Computed values

1. oxygen interstitial (O_i) in amorphous Ga2O3, at a site where it rests at charge 0 as a peroxide ion, with O bonded to Ga at 1.95 Å, Ga at 1.97 Å, and O bonded to Ga at 1.91 Å, Ga at 2.03 Å: HSE06 (relaxed in HSE06) (remark: a learned potential made the glass; not checked against measurements, and a related check on crystals missed; one site in one model) trap depth Ec − Et (0/−) 1.35 eV, trap depth Ec − Et (−/2−) 1.89 eV, trap level Et − Ev (0/2−) 1.99 eV, trap level Et − Ev (0/−) 2.26 eV, trap level Et − Ev (−/2−) 1.73 eV
2. interstitial molecular O2 in amorphous indium zinc oxide (In:Zn = 5:1), at a site beside a void where it rests at charge 0 as a triplet O2 molecule, with O bonded to no metal, and O bonded to no metal: HSE06 (remark: a learned potential made the glass; not checked against measurements, and a related check on crystals missed; one site in one model) trap depth Ec − Et (0/2−) 0.05 eV, trap depth Ec − Et (0/−) 0.11 eV, trap depth Ec − Et (−/2−) 0.00 eV
3. N on O's site in amorphous In-Ga-Zn oxide (In:Ga:Zn = 1:1:2), at an O site originally bonded to Ga at 1.79 Å, Ga at 1.85 Å, Zn at 1.94 Å: DD-PBE0 (remark: a learned potential made the glass; not checked against measurements, and a related check on crystals missed; one site in one model) trap depth Ec − Et (+/−) 1.31 eV, trap level Et − Ev (+/−) 2.19 eV
4. H_i in a-In-Ga-Zn-O (In:Ga:Zn = 1:3:2), 168-atom sample no. 1: DD-PBE0 (remark: a learned potential made the glass; not checked against measurements) position of the (+1/-1) defect level below the bottom of the conduction band (energetically most favourable site for each charge, hydride centres only at -1) -0.10 eV, depth of the thermodynamic transition level ε(+1/-1) below the CBM, using the most stable site for each charge 0.10 eV
5. chlorine-on-oxygen substitutional defect in amorphous indium-gallium-zinc oxide (In:Ga:Zn molar ratio of 2:1:2), at an O site originally bonded to Ga at 1.94 Å, Zn at 1.98 Å, Zn at 1.99 Å, In at 2.22 Å: HSE06 (remark: a learned potential made the glass; not checked against measurements; one site in one model; in a larger cell the conduction band may take its electrons; includes a lasting rearrangement of the glass) trap depth Ec − Et (+/−) -0.85 eV
6. nitrogen-on-oxygen substitutional defect in amorphous indium-gallium-zinc oxide (In:Ga:Zn molar ratio of 3:1:1), mean over sites: HSE06 (relaxed in HSE06) (remark: a learned potential made the glass; not checked against measurements, and a related check on crystals missed) trap depth Ec − Et (+/0) 0.46 eV, trap depth Ec − Et (0/−) 0.51 eV, trap level Et − Ev (+/−) 1.76 eV, trap level Et − Ev (+/0) 1.84 eV, trap level Et − Ev (0/−) 1.79 eV
7. fluorine-on-oxygen substitutional defect in amorphous indium-gallium-zinc oxide (In:Ga:Zn molar ratio of 2:1:3), at an O site originally bonded to Zn at 1.98 Å, Zn at 2.08 Å, In at 2.17 Å, In at 2.22 Å: r2SCAN (remark: a learned potential made the glass; not checked against measurements; one site in one model; in a larger cell the conduction band may take its electrons) trap depth Ec − Et (+/−) -1.27 eV
8. an O vacancy in amorphous Ga-Zn oxide (Ga:Zn = 1:1), 162-atom sample no. 7: r2SCAN (remark: a learned potential made the glass; not checked against measurements; the RPA puts such levels lower in energy) depth of the thermodynamic transition level ε(+2/0) below the CBM, using the most stable site for each charge -0.12 eV
9. Cl_O defect in a-In-Ga-O (In/Ga = 2/1), at an O site originally bonded to Ga at 1.85 Å, In at 2.17 Å, In at 2.18 Å, Ga at 2.23 Å: r2SCAN (remark: a learned potential made the glass; not checked against measurements; one site in one model; in a larger cell the conduction band may take its electrons) trap depth Ec − Et (+/−) -0.99 eV
10. F on O's site in amorphous Ga-Zn oxide (Ga:Zn = 1:2), at an O site originally bonded to Zn at 1.90 Å, Zn at 1.92 Å, Zn at 1.95 Å, Zn at 2.04 Å: HSE06 (remark: a learned potential made the glass; not checked against measurements; one site in one model; the ion has left its site, so it's more like an interstitial near a neutral vacancy) trap depth Ec − Et (+/−) -0.32 eV
11. oxygen vacancy in 10:1:1 amorphous In-Ga-Zn oxide (In:Ga:Zn cation ratio), mean over samples: r2SCAN (remark: a learned potential made the glass; not checked against measurements; the RPA puts such levels lower in energy; some of its traps are shallow in r2SCAN, and may ionise in a larger cell) depth of the thermodynamic transition level ε(+2/0) below the CBM, using the most stable site for each charge -0.72 eV
12. fluorine-on-oxygen substitutional defect in amorphous indium-gallium-zinc oxide (In:Ga:Zn molar ratio of 5:1:6), at an O site originally bonded to Zn at 2.02 Å, In at 2.14 Å, Zn at 2.24 Å, In at 2.36 Å: DD-PBE0 (remark: a learned potential made the glass; not checked against measurements; one site in one model; the ion has left its site, so it's more like an interstitial near a neutral vacancy) trap depth Ec − Et (+/−) -0.49 eV
13. N on O's site in amorphous In-Ga-Zn oxide (In:Ga:Zn = 1:4:1), at an O site originally bonded to Ga at 1.85 Å, Ga at 1.91 Å, Ga at 2.01 Å: DD-PBE0 (remark: a learned potential made the glass; not checked against measurements, and a related check on crystals missed; a single hole may be bound too weakly; one site in one model) trap depth Ec − Et (+/0) 0.79 eV, trap depth Ec − Et (0/−) 1.38 eV, trap level Et − Ev (+/0) 3.04 eV, trap level Et − Ev (0/−) 2.46 eV
14. O_i in low-density a-InGaZnO4 (ρ = 4.75 g/cm³), at a site where it rests at charge 0 as a peroxide ion, with O bonded to Zn at 1.96 Å, Ga at 2.13 Å, and O bonded to Zn at 2.02 Å, In at 2.16 Å: HISS (remark: a learned potential made the glass; not checked against measurements, and a related check on crystals missed; a single hole may be bound too weakly; one site in one model) trap depth Ec − Et (0/−) 1.27 eV, trap depth Ec − Et (−/2−) 1.23 eV, trap level Et − Ev (0/−) 2.32 eV, trap level Et − Ev (−/2−) 2.36 eV
15. N_O defect in a-In-Zn-O (In/Zn = 2/1), mean over sites: HSE06 (relaxed in HSE06) (remark: a learned potential made the glass; not checked against measurements, and a related check on crystals missed; the RPA puts such levels lower in energy) trap depth Ec − Et (+/−) 0.27 eV
16. N_O defect in a-In-Zn-O (In/Zn = 1/5), at an O site originally bonded to Zn at 1.94 Å, Zn at 1.96 Å, Zn at 1.96 Å, Zn at 2.03 Å: DD-PBE0 (remark: a learned potential made the glass; not checked against measurements, and a related check on crystals missed; one site in one model) trap depth Ec − Et (+/−) 1.12 eV, trap level Et − Ev (+/−) 1.78 eV